First-principles data

Ac₂TeS₂ in P3̄m1, No. 164; mBJ; calculated E_g^dir − E_g (mBJ): 0.34 eV
ZnIr₂Se₄ in Fd3̄m, No. 227; mBJ; calculated E_g^dir − E_g (mBJ): 0.03 eV